Q: What does HSE06-D3(BJ)//r2SCAN+rVV10 with a ωB97M-V cluster correction give for the reaction SiH3CH3(g) + H* → SiH2CH3* + H2(g) (exchange with a surface group; the two bonds swap partners) at a surface Ge atom next to Ge on H-passivated Si(001)-2×1 (2.36 nm² cell) (remark: not checked against measurements)?
A: The ΔE‡ relative to the adsorbed reactants is 2.27 eV, the E_TS relative to the separated reactants is 1.95 eV, the E(TS) − E(adsorbed products) is 2.27 eV and the overall barrier for reaction and desorption, taken as the largest uphill energy difference from any earlier to any later state is 2.27 eV.

Q: What does RPBE//r2SCAN+rVV10 give for the reaction SiH2Cl* + H* → SiH2* + HCl(g) (elimination from an adsorbed fragment; the group's Cl leaves with the other site's H, and its Si atom bonds to that site) at two neighbouring rebonded atoms at a step's foot (Si-SiH2Cl and Si-H) on otherwise H-covered Si(001)-(2×1) with SB steps (rebonded) (4.73 nm² cell) (remark: not checked against measurements)?
A: The activation energy E_a is 2.97 eV and the reverse activation barrier measured from the adsorbed final state is 1.21 eV.